First-principles data

With r²SCAN, we obtain for the point defect Te_As in Cu3AsS4 (I-42m, #121) (1 in every 5 substituted) an a-axis length of 5.291 angstrom, a lattice constant c of 10.57 angstrom, a ⟨d⟩ from the doped site to its 4 NNs of 2.546 angstrom and a volume change per atom of 2.050 %.

Calculations on As2OSe2 (C2/m, #12) with rev-vdW-DF2 yield a formation energy per atom of -0.45 eV per atom.

Calculations on ordered Hf0.5Ti0.5VO4 (Cmmm, #65) with PBEsol yield a cell volume per atom of 10.5 Å³ per atom.

Calculations on CoPt2Cu4(010) (Immm, #71) (slab thickness = 5.4 Å) with PBEsol yield a surface energy σ of 2.05 J m⁻².